Simulation summary

* IrAl(110)/O-terminated α-quartz SiO₂(0001) coincidence interface with P substituted on Al sites, substituting on the most open Al site, one solute atom per 1.27 nm², matched at 10:6 surface cells, rotated by 0°, SiO₂ strained by 1.4% and -0.6%: DFT (r2SCAN) (remark: not checked against measurements; an idealized interface, with no sites tried inside the SiO2; the partner has distorted; the host has moments that may be an artifact) solute binding energy relative to a substitutional site in bulk IrAl, negative if bound -3.05 eV
* Si substituting for Al at the coincidence interface of IrAl(110) with Ta-terminated WC-type TaN(0001), substituting on the most open Al site, one solute atom per 1.14 nm², matched at 9:16 surface cells, rotated by 5.9°, TaN strained by -0.4% and -4.2%: DFT (r2SCAN) (remark: not checked against measurements; an idealized interface, with no sites tried inside the TaN) solute binding energy relative to a substitutional site in bulk IrAl, negative if bound -0.86 eV